DFT results

Nb2Cr2CN (space group P4mm) by DFT (PBEsol) → lowest optical-branch frequency at the BZ center (negative for an imaginary mode) 151.2 cm^-1